DFT results

Al1 Hf1 S1 (space group P4/nmm); GGA-PBEsol; lowest Γ-point phonon frequency excluding acoustic modes (imaginary reported as negative): 86.02 cm⁻¹